L11 PtPd [R-3m] by DFT-r2SCAN -> formation energy -0.04 eV/atom
NiAs-type scandium monotelluride [P6_3/mmc, no. 194], under uniaxial strain of -1% in the [1-100] direction by DFT-PBEsol -> volume 24.4 Å³/atom
YScIn2N4 [P4mm, no. 99], ε_biax = +2% in the (001) plane by DFT-r2SCAN -> energy relative to the unstrained cell 8.759 meV/atom, mean in-plane stress, positive in tension 5.198 GPa
GaAl2PAs2 [P3m1, no. 156], ε_biax = +2.4% in the (0001) plane by PBEsol+D3 -> volume 22.6 Å³/atom
magnesium metavanadate [C2/m, no. 12], at 4 gigapascals by DFT-PBEsol -> lowest optical phonon at the zone centre (negative if imaginary) 177.5 cm⁻¹, mean lattice thermal conductivity at 300 K 6.000 W/(m K), mean lattice thermal conductivity at 300 K with a single isotope of each element 6.016 W/(m K)
AuAl [Pnma] by DFT-PBEsol -> lattice constant a 6.170 Å, lattice constant b 3.520 Å, lattice constant c 6.272 Å, density 10.92 g/cm³, mean distance to the nearest neighbour 2.591 Å [measured: AuAl (monoclinic B31, P21/m): density = 10.7 g/cm³]
PtPd2 [P-3m1] by optB88-vdW (remark: without LO-TO splitting) -> highest zone-center phonon 194 cm-1
ordered Ta0.5Nb1.5Ni [Fmm2, no. 42], using the TaW3Ni2 cell parameters by PBEsol+DMFT -> largest lasting moment of a d shell in the paramagnet 0.126 μB, largest instantaneous moment of a d shell 1.739 μB, mass enhancement of the quasiparticles 1.118